Simulation summary

formula, space group, case, theory, remark, result
gas-phase reaction Ru(dmbd)(CO)2 + Si(NH2)(OSiH3)3 → RuH(NHSi(OSiH3)3)(dmbd)(CO)2, -, "second reactant: a molecular model of an amino group on oxide; surface modeled: silicon oxynitride; dmbd: 2,3-dimethylbutadiene", PBE0-D3(BJ)//ωB97X-D3(BJ), not checked against measurements, reaction enthalpy ΔHr (298 K) 26.2 kJ/mol
a-In-Ga-O (cation ratio In:Ga = 3:1), -, "In atom (bonded to 6 O at 2.07 to 2.27 Å), sample 4, generated by quenching, no defect introduced", r²SCAN, "such values missed their lab check, which had only other elements; a learned potential made the glass", ¹¹⁵In quadrupole coupling C_Q (eQV_zz/h) -215 MHz; η (EFG) 0.81
"electron-impact cleavage of gaseous [GaF3]2 into the monomer cation GaF3⁺, a neutral GaF3 monomer and 2 outgoing electrons", -, -, r²SCAN-D4//ωB97X-D3(BJ), not checked against measurements, thermochemical onset at 0 K 15.30 eV
wurtzite-type AlN with calcium substituted on 8.33% and silicon on 8.33% of the cation sites, -, "(0001) film, +2% epitaxial strain, one Al40Ca4Si4N48 SQS supercell", r²SCAN, not checked against measurements, stiffened longitudinal acoustic velocity along c 10.11 km/s
orthorhombic Pd3Pb2Te2, "Pmmn, orthorhombic", r2SCAN-optimized geometry with lattice parameters a < c < b, GGA-PBEsol, -, ballistic conductance per unit area across the (111) plane 0.226 ×10¹⁵ S/m²
clean NiSi(010) slab (Miller indices referred to the Pnma cell with b shortest), -, "C atom (bonded to 2 H, N and C) of intact adsorbed HNEtMe, adsorption density 0.89 nm⁻²", r²SCAN on r²SCAN+rVV10 geometries, "the thin slab distorts; the surface is metastable, as it has a lower form", "Q_Bader of C (ground state) 0.32 e; QTAIM charge of C in the presence of the core hole, including the hole's charge -0.81 e; screening electrons gained by the adsorbate with the core hole (Bader count, which overstates charge transfer) 0.33"
"ZrO2:Mg (Pca2₁, 3.12% cation-site substitution, 1.56% of O sites vacant for charge balance)", -, "(111) epitaxial film, biaxial strain of +1%, alloy modelled by one Zr31MgO63 SQS, spatially uniform switching via a tetragonal structure", GGA-PBEsol, not checked against measurements, "energy barrier to polarisation reversal, ΔEb 26.2 meV per formula unit; energy of the polarization-reversed state with respect to the starting state, for a fixed dopant arrangement 6.1 meV per formula unit; Ps = ΔP/2 along the c axis 47.5 μC/cm2"
bare TiN(100), -, "H2O adsorbed on a full inhibitor layer of butanethiol (bound by BuSH → C4H9S* + ½ H2; 5.6 per nm²), 1.78 nm² cell", r²SCAN+rVV10, this method missed its lab check on layers' densities and losses; includes a rearrangement of the surface, energy change on adsorption of the intact molecule (negative if bound) -0.79 eV